{"formula": "wurtzite GaN with Li on 16.7% of the cation sites and Ta on 16.7% of the cation sites", "case": "stress-free, one quasi-random Ga32Li8Ta8N48 cell", "xc": "r²SCAN+rVV10", "remark": "not checked against measurements", "longitudinal acoustic velocity along c (open circuit) [km/s]": 5.49}